{"formula": "(20-1)-oriented Hf2Sb3Te surface", "sg": "Cm, No. 8", "xc": "r²SCAN", "remark": "on the Sb side of (20−1), next to Hf", "barrier to splitting adsorbed CO2 in r2SCAN [eV]": 1.14, "barrier to splitting gaseous CO2 in r2SCAN [eV]": 0.521, "transition-state energy for splitting CO2 in r2SCAN [eV]": 0.52}
{"formula": "(100)-oriented Cu3GePd4 surface", "sg": "I4/mmm, No. 139", "xc": "r²SCAN", "remark": "on (100), nearest to Cu and Pd", "barrier to splitting adsorbed CO2 in r2SCAN [eV]": 1.27, "barrier to splitting gaseous CO2 in r2SCAN [eV]": 1.143, "energy of CO2's fragments side by side in r2SCAN [eV]": 0.47, "transition-state energy for splitting CO2 in r2SCAN [eV]": 1.14}
{"formula": "(001)-oriented tungsten digermanide surface", "sg": "I4/mmm, No. 139", "xc": "r²SCAN", "remark": "on (001), C next to Ge, O to Ge and W", "barrier to splitting adsorbed CO2 in r2SCAN [eV]": 1.39, "barrier to splitting gaseous CO2 in r2SCAN [eV]": 1.322, "energy of CO2's fragments side by side in r2SCAN [eV]": 1.06, "transition-state energy for splitting CO2 in r2SCAN [eV]": 1.32}
{"formula": "(010)-oriented SSn3 surface", "sg": "Pmm2, No. 25", "xc": "r²SCAN", "remark": "on the SnS side of (010), next to Sn", "barrier to splitting adsorbed CO2 in r2SCAN [eV]": 1.69, "barrier to splitting gaseous CO2 in r2SCAN [eV]": 1.536, "transition-state energy for splitting CO2 in r2SCAN [eV]": 1.54}